DFT results

Ca₂CdZn₃Te₆ (P3m1) | GGA-PBEsol | hole effective mass (harmonic mean over directions) 0.295 mₑ
Mg₄HgZnTe₆ (P3m1) | optB88-vdW | hole effective mass (harmonic mean over directions) 0.230 mₑ
Hf₃ZrN₄Se₂ (Cm) | GGA-PBEsol | hole effective mass (harmonic mean over directions) 0.387 mₑ | isotropic shear modulus μ (Hill approximation) 85.34 GPa | E_Hill 218.6 GPa | maximum zone-centre vibrational frequency of the computational cell 676.9 cm-1 | energy of mixing ΔE_mix (reference states: Hf₂N₂Se and Zr₂N₂Se, both in space group P3̄m1) 0.198 meV/atom | VRH Poisson's ratio 0.281
Ba₅Bi₂OSe (P4/mmm) | GGA-PBEsol | hole effective mass (harmonic mean over directions) 0.160 mₑ | isotropic shear modulus μ (Hill approximation) 20.49 GPa | E_Hill 51.61 GPa | elastic stiffness c11 68.75 GPa | elastic stiffness c12 19.83 GPa
MgZrIrIn (F4̄3m) | r²SCAN | hole effective mass (harmonic mean over directions) 0.544 mₑ | isotropic shear modulus μ (Hill approximation) 54.64 GPa | E_Hill 145.2 GPa | elastic stiffness c11 171.4 GPa | elastic stiffness c12 125.8 GPa
BeZnGe2P2As2 (P1) | GGA-PBEsol | hole effective mass (harmonic mean over directions) 0.266 mₑ | isotropic shear modulus μ (Hill approximation) 51.64 GPa | E_Hill 127.1 GPa | maximum zone-centre vibrational frequency of the computational cell 568.3 cm-1 | energy of mixing ΔE_mix (reference states: BeGePAs and ZnGePAs, both in space group Cc) 8.697 meV/atom | VRH Poisson's ratio 0.231
ScSb₂S₄Br (C2/m) | GGA-PBEsol (remark: doubtful: it relaxed to a cell whose proportions differ from the given one's by over 8%) | hole effective mass (harmonic mean over directions) 0.499 mₑ | isotropic shear modulus μ (Hill approximation) 18.52 GPa | E_Hill 45.34 GPa | VRH Poisson's ratio 0.224 | longitudinal acoustic velocity (polycrystalline average) 3.409 km/s
Bi₃AsO₄F₄ (P1) | r2SCAN+D3(BJ) (remark: doubtful) | hole effective mass (harmonic mean over directions) 0.926 mₑ
KRhO₂ (P6₃/mmc) | r²SCAN | hole effective mass (harmonic mean over directions) 6.094 mₑ
Cd₂Zn₃SSe₄ (R3m) | AM05 | hole effective mass (harmonic mean over directions) 0.278 mₑ
Hg₂AtBr₃ (Cm) | rVV10 (remark: doubtful) | hole effective mass (harmonic mean over directions) 0.909 mₑ
Tl2SeSO5 (P1) | GGA-PBEsol | hole effective mass (harmonic mean over directions) 1.466 mₑ | isotropic shear modulus μ (Hill approximation) 5.95 GPa | E_Hill 16.09 GPa | VRH Poisson's ratio 0.353 | longitudinal acoustic velocity (polycrystalline average) 2.108 km/s
C2INO (P-1) | TASK (remark: doubtful) | hole effective mass (harmonic mean over directions) 3.301 mₑ
SrCd5Se6 (C2/m) | MS-B86bl (remark: doubtful) | hole effective mass (harmonic mean over directions) 0.477 mₑ
BaSrIn4O8 (Pm) | HSE | hole effective mass (harmonic mean over directions) 1.433 mₑ | isotropic shear modulus μ (Hill approximation) 44.71 GPa | E_Hill 118.3 GPa | maximum zone-centre vibrational frequency of the computational cell 570.0 cm-1 | energy of mixing ΔE_mix (reference states: BaIn₂O₄ and SrIn₂O₄, both in space group P21/m) 6.066 meV/atom | VRH Poisson's ratio 0.324
LuNbS₄ (I4₁/a) | TM (remark: doubtful) | hole effective mass (harmonic mean over directions) 0.946 mₑ
KB₂AsO₆ (R3̄) | r²SCAN (remark: doubtful) | hole effective mass (harmonic mean over directions) 2.932 mₑ
VNO (P2₁/c) | MS0 | hole effective mass (harmonic mean over directions) 0.861 mₑ
Sr2LuAsO6 (Fm-3m) | AM05 | hole effective mass (harmonic mean over directions) 1.461 mₑ
In2H2I3Br (Fmm2) | DFT-LDA | hole effective mass (harmonic mean over directions) 0.425 mₑ
Al₂BPAs₂ (P3m1) | GGA-PBEsol | hole effective mass (harmonic mean over directions) 0.237 mₑ | isotropic shear modulus μ (Hill approximation) 45.61 GPa | E_Hill 116.1 GPa | elastic stiffness c11 137.7 GPa | elastic stiffness c12 51.16 GPa
CsScTe₂ (P6₃/mmc) | r2SCAN+D3(BJ) | hole effective mass (harmonic mean over directions) 0.374 mₑ
CsK2P (Fm-3m) | PBEsol+D3(BJ)-ATM | hole effective mass (harmonic mean over directions) 0.813 mₑ | isotropic shear modulus μ (Hill approximation) 12.24 GPa | E_Hill 30.74 GPa | elastic stiffness c11 32.26 GPa | elastic stiffness c12 15.40 GPa
Zn₃SeTe₂ (Imm2) | WC | hole effective mass (harmonic mean over directions) 0.186 mₑ